When 2H-SiC (space group #186) (initialized in the wurtzite phase) is calculated with PBE+D3(BJ) (remark: doubtful: it includes the strain energy of another functional's geometry), the total-energy difference E − E_P3m1 is 3.89 meV/atom.